Simulation summary

Formula	Space group	System	Method	Remark	Result
Y₃CTe	Cmcm	-	PBEsol	without LO-TO splitting	highest phonon wavenumber at q = 0 (without LO–TO splitting) 430 1/cm
cubic antiperovskite Rb₃AuO	-	neutral missing O atom, 40-atom cell, from the pure elements	r2SCAN	doubtful	defect formation energy 2.8 eV